First-principles data

ordered In<sub>0.8</sub>Al<sub>0.2</sub>N (space group Cm), -1% equibiaxial strain in (001) by hybrid DFT (HSE06) => calculated band gap 1.12 eV